* orthorhombic HfTaPt₄ (Cmmm, #65): TM (remark: doubtful: the cell and its end members may not have kept one structure) energy of mixing from HfPt2 and TaPt2 in the I4/mmm structure -17.49 meV/atom